DFT results

Si1 Ta3 (I4/mmm) / N12 / heat of formation -0.17 eV/atom [experiment: Si1 Ta3 (P42/n): formation enthalpy = -154 kJ/mol (298 K)]